Calculated properties

When off-center B_Nb in NbSi₂ (niobium disilicide) in P6₂22 is calculated with RPBE (remark: not checked against measurements; only metastable, as the same atoms are lower as a pair), the formation energy relative to that of B's most stable site (extreme Si-rich limit, where a native defect costs no energy) is 0.97 eV.